Formula  Method  Result
Ge(111) surface with 2/3 ML of F and 1/3 ML of Sb at a strain of +0.7%  VASP (PBE)  ΔE of the grafting reaction -0.407 eV per site
1:1:1 F/H/NH2-terminated 3C-SiC(111) (Si face, −3% strain)  GGA-PBEsol  ΔE of the grafting reaction -0.514 eV per site
(111)-oriented silicon with a mixed monolayer (⅓ SiH3, ⅔ H) under an applied strain of −1%  VASP (PBE)  ΔE of the grafting reaction -0.00787 eV per site; electron affinity (EA) 4.06 eV
⅔ CF3 + ⅓ As on Ge(111)  GGA-PBEsol  ΔE of the grafting reaction 0.476 eV per site
3C-SiC(111) Si face with a mixed CN/Sb (2:1) termination at a strain of −2%  GGA-PBEsol  ΔE of the grafting reaction 0.524 eV per site
⅓ CH3 + ⅓ H + ⅓ P on the Si face of 3C-SiC(111) at +1% strain  GGA-PBEsol  ΔE of the grafting reaction 0.526 eV per site
H/OH-functionalized (111) diamond (H:OH = 2:1, ε = −2%)  GGA-PBEsol  ΔE of the grafting reaction 0.308 eV per site
mixed Cl/F-terminated Si(111) (Cl:F = 2:1)  VASP (PBE)  ΔE of the grafting reaction -0.672 eV per site; ionization potential 5.97 eV; electron affinity (EA) 5.39 eV
C-face 3C-SiC(111) with 1/3 ML each of CN, F and P under −1.5% strain  GGA-PBEsol  ΔE of the grafting reaction 0.617 eV per site
⅔ NC + ⅓ CF3 on the Si face of 3C-SiC(111) at +2.5% strain  VASP (PBE)  ΔE of the grafting reaction 1.22 eV per site; ionization potential 8.88 eV; electron affinity (EA) 7.68 eV
CN-functionalized silicon face of +1%-strained 3C-SiC(111)  VASP (PBE)  ΔE of the grafting reaction 0.396 eV per site; ionization potential 10.4 eV; electron affinity (EA) 9.16 eV
(111) surface of diamond fully terminated with equal numbers of chlorine, hydrogen and nitrogen atoms  GGA-PBEsol  ΔE of the grafting reaction 0.533 eV per site